DFT results

Ta4Nb3 in R-3m was studied in GGA-PBEsol, where its mean atomic volume equals 18 Å³/atom.
Li2SrI4 in C2/m, no. 12 was studied in PET-OMat-S (machine-learned potential), where its mean atomic volume equals 41 Å³/atom.
Within MACE-MPA-0 (machine-learned potential), Mn2VAl3 in P4/mmm, no. 123 is found to have a mean atomic volume of 14 Å³/atom.
Within r²SCAN, Y3InS in Pm-3m, no. 221 is found to have a mean atomic volume of 27 Å³/atom.
Within MACE-MPA-0 (machine-learned potential), Sr2AuO2I in R-3m, no. 166 is found to have a mean atomic volume of 26 Å³/atom.
Within WC, B2Si3GeP2 in C2, no. 5 is found to have a mean atomic volume of 16 Å³/atom.
Within DFT-LDA, Ba3Be3AsP2H3 in R3, no. 146 is found to have a mean atomic volume of 17 Å³/atom.
Within r²SCAN, Mg4PAsI2 in P2/m, no. 10 is found to have a mean atomic volume of 24 Å³/atom.
MgAg2SnSe4 in I-4, no. 82 was studied in PET-OMat-S (machine-learned potential), where its mean atomic volume equals 28 Å³/atom.
Sn4S7Se in R3m, no. 160 (at 6 gigapascals) was studied in PET-OMat-S (machine-learned potential), where its mean atomic volume equals 22 Å³/atom.
In2H2O2SeS in Pm, no. 6 was studied in GGA-PBEsol, where its mean atomic volume equals 16 Å³/atom.
ZrTiS4 in P-3m1 (-2.25% biaxial strain in the (0001) plane) was studied in DFT-LDA, where its mean atomic volume equals 18 Å³/atom.
SnSi4C5 in I-4 was studied in r²SCAN, where its mean atomic volume equals 11 Å³/atom.
TaMoRhPt in Pmmm, no. 47 was studied in GGA-PBEsol, where its mean atomic volume equals 15 Å³/atom.
Within HSE03, Y2Zr2Ag in I4/mmm, no. 139 is found to have a mean atomic volume of 25 Å³/atom.
CdLa2 in Cmcm was studied in r²SCAN, where its mean atomic volume equals 33 Å³/atom.
Within HSE, SnBi3 in Pmm2, no. 25 is found to have a mean atomic volume of 32 Å³/atom.
Within HSE, HfZrSb in C2/c, no. 15 is found to have a mean atomic volume of 22 Å³/atom.
Within r²SCAN, RbScSe2 in R-3m, no. 166 is found to have a mean atomic volume of 28 Å³/atom.
Within PET-MAD-S 1.6 (machine-learned potential), MgZnSeS in P1 (+2.4% biaxial strain in the (001) plane) is found to have a mean atomic volume of 23 Å³/atom.
CdSnGe2As4 in I-4, no. 82 was studied in GGA-PBEsol, where its mean atomic volume equals 26 Å³/atom.
Within GGA-PBEsol, Zn4Hg2Se2TeS3 in C2, no. 5 is found to have a mean atomic volume of 24 Å³/atom.
Within PET-MAD-S 1.6 (machine-learned potential), Cs3RbAu2P2 in Pm, no. 6 ((001) plane strained biaxially by -1.5%) is found to have a mean atomic volume of 34 Å³/atom.
Within GGA-PBEsol, CaMgZn2In in I-4m2, no. 119 is found to have a mean atomic volume of 22 Å³/atom.